Compound	Space group	System	Method	Debye characteristic temperature from elastic data [K]
Y₂Au₂ZnHg₂	P-1	P-1 ordered phase, 75% dissimilar pairs	PET-MAD-S 1.6 (machine-learned potential)	174.1
Cu₂In₃Sn₂	C2/m	-	PBEsol	153.0
ordered In₀.₂Al₀.₈Sb	Imm2	-	PET-OMat-S (machine-learned potential)	251.7
Ba₂SrS₃	P-3m1	-	PBEsol+D3(BJ)	287.2